Computed values

gas-phase dissociation Ni(PMe3)⁺ → Ni⁺ + PMe3 by ωB97M-V//ωB97X-D3(BJ) (remark: not checked against measurements; unsure, as CCSD(T) disagrees; the double hybrid and the other functionals disagree) => energy of dissociation at 0 K 3.35 eV